| compound | symmetry | case | functional | remark | ¹⁷O A_iso [MHz] | A_dip(¹⁷O) (A∥ = A_iso + 2A_dip) [MHz] | ¹⁷O quadrupolar coupling constant C_Q [MHz] | Voronoi atomic spin population ρ [electrons] |
|---|---|---|---|---|---|---|---|---|
| α-aluminum oxide | - | gallium at the aluminum position adjacent to carbon at the oxygen position (Ga(Al)–C(O)), charge 0, spin 1, about C1 symmetry, nucleus: O with 4 Al at 1.85 to 2.05 Å, 2.59 Å from the atom with the most spin | DD-PBE0 on HSE06 geometries | - | -13.3 | -4.40 | 2.30 | 0.050 |
| hafnia | Pca2₁ | silicon at the hafnium position adjacent to fluorine at the oxygen position (Si(Hf)–F(O)), charge 0, spin 1/2, on the O site with 3 Hf at a mean 2.10 Å, about C1 symmetry, nucleus: O with 3 Hf at 2.09 to 2.16 Å, 2.51 Å from the atom with the most spin | DD-PBE0 on HSE06 geometries | this charge is never the stable one; the electron may be partly the host's own | -35.8 | -5.07 | 1.48 | 0.046 |
| HZO | Pc | yttrium at the zirconium position adjacent to titanium at the hafnium position (Y(Zr)–Ti(Hf)), polar orthorhombic phase, Hf and Zr in alternate (001) planes, charge 0, spin 1/2, about C1 symmetry, nucleus: O with 2 Hf at 2.07 to 2.12 Å, 1 Zr at 2.21 Å and 1 Y at 3.02 Å, 2.78 Å from the atom with the most spin | PBEsol on HSE06 geometries | a lower, rearranged state exists | -4.01 | -7.43 | 0.74 | 0.047 |
| monoclinic zirconium dioxide | P2₁/c | platinum at the zirconium position (Pt(Zr)), charge -1, spin 1/2, about C1 symmetry, nucleus: O with 1 Pt at 2.12 Å and 3 Zr at 2.16 to 2.31 Å, 2.12 Å from the atom with the most spin | DD-PBE0 on HSE06 geometries | this charge is never the stable one | -7.77 | -2.43 | -4.03 | 0.011 |